Simulation summary

formula & symmetry & method & result \\
\hline
Ti₂ON₂ & P1, No. 1 & DFT-r2SCAN & hole effective mass at 3° from [101] 0.63 m_e; hole effective mass at 7° from [011] 2.3 m_e; hole effective mass at 7° from [110] 6.4 m_e \\
LiBaAlF₆ & P2₁/c, No. 14 & DFT-r2SCAN & ΔEf -3.9 eV atom⁻¹ \\